{"compound": "Rb4NaSnWO3F9", "space_group": "R3m", "method": "DFT-r2SCAN", "average volume per atom [A^3/atom]": 16.4}
{"compound": "Zr2Si2Te3S4", "space_group": "P-1", "method": "r2SCAN+rVV10", "average volume per atom [A^3/atom]": 28.5}